First-principles data

## rhombohedral Ba2ZnB2O6 (R-3m)
DFT-r2SCAN results
electron effective mass: 0.46 m0

## NaCu$_2$VS$_4$ (P$\bar{4}$2m)
DFT-HSE06 results
remark: doubtful
electron effective mass: 2.85 m0

## MgTl$_2$HfTe$_4$ (P4/nbm)
SCAN results
electron effective mass: 0.40 m0

## Ca3P2 (P63/mmc)
GLLB-SC results
remark: doubtful
electron effective mass: 0.91 m0